O at an interstitial site in 4H-SiC in P63mc (4H, neutral charge state) was studied in r²SCAN (remark: its structure depends on the supercell's size), where its distance from O to C (the nearest C) equals 1.41 Å, its distance from O to Si (the nearest Si) equals 1.58 Å, its distance from O to Si (the 2nd nearest Si) equals 2.28 Å, its distance from O to Si (the 3rd nearest Si) equals 2.31 Å, its distance from O to Si (the 4th nearest Si) equals 2.32 Å and its distance from O to C (the 2nd nearest C) equals 2.32 Å.
O on a lattice site in diamond (C) (q = +1, 1 unpaired spin) was studied in HSE (remark: from a small supercell, whose images affect the defect strongly), where its distance from O to C (the 3 nearest C) equals 1.52 Å, its stretching force constant between O and C (the 3 nearest C) equals 3.9 eV/Å², its distance from O to C (the 4th nearest C) equals 2.08 Å and its stretching force constant between O and C (the 4th nearest C) equals 5.9 eV/Å².